DFT results

crystal & space group & theory & result \\
\hline
CoScTe & No. 216 & r2SCAN+rVV10 & volume per atom 18.0 A^3/atom \\
Sr$_4$Cd$_3$Tl (100) surface & No. 139 & r2SCAN & electron work function 2.92 eV \\
BaIn$_2$As$_2$ & No. 10 & r2SCAN & r2SCAN-BTE κ$_l$ ∥ a at room temperature 2.26 W/(m·K); κ$_{ph}$(300 K) parallel to b from the Peierls–Boltzmann equation at the r²SCAN level 3.29 W/(m·K); phonon thermal conductivity along the c axis at room temperature from r2SCAN Boltzmann transport calculations 2.10 W/(m·K); phonon MFP at 50% of cumulative κ$_L$ at room temperature from the Boltzmann transport equation with r2SCAN 37.3 nm; mean κ$_{lat}$ at room temperature with no phonon–isotope scattering (r2SCAN phonon BTE) 2.58 W/(m·K); four-phonon contribution to the total scattering rate of heat-carrying phonons at room temperature (BTE, r2SCAN) 6.7 % \\
Y$_3$N$_2$ (01$\bar{1}$5) surface & No. 166 & r2SCAN & γ$_{surf}$ 1.05 J m-2 \\
Y2Te2Se & P-3m1 & HSE06+D3 & magnetization M 0.00 μB per atom \\
Na$_5$AsS$_4$Br$_2$ & No. 38 & DD-RSH-CAM with spin-orbit coupling & computed bandgap difference (lowest direct − fundamental, DD-RSH-CAM) 0.03 eV \\
Sr11Ga4Sn3 & Fm-3m & PBEsol & volume per atom 34.1 A^3/atom \\
Ga$_4$SnSb$_2$Se & No. 121 & G₀W₀@r2SCAN & G0W0 Fermi surface complexity factor for electrons 0.9; electron effective mass m* from single-shot GW along the axis of smallest mass 0.04 mₑ; G₀W₀ conduction-band effective mass in the heavy-mass direction 0.05 mₑ; assured n-type complexity factor calculated with G0W0 0.9; assured DOS mass m$_d$* for electrons from G₀W₀ 0.04 mₑ \\